Task: estimate the r2SCAN+rVV10 result for the Bi_S defect in rock-salt PbS.
Answer: distance from the Bi atom to its nearest neighbour, Pb (charge -1) 3.05 Å and displacement of the Bi atom from the lattice site (charge -1) 0.01 Å